compound, case, method, remark, E(substitutional O) − E(most stable O state there) [eV], energy penalty for interstitial occupancy by O relative to its most stable state there [eV]
O diffusion along the coincidence interface of Ir(111) with TiN(001), "matched at 16:11 surface cells, rotated by 4.3°, TiN strained by 3.6% and 0.3%", r2SCAN meta-GGA, this method missed its lab check; an idealized interface, 0.00, 0.27
O diffusion in Ir (bulk), -, r2SCAN meta-GGA, this method missed its lab check, 0.00, 0.30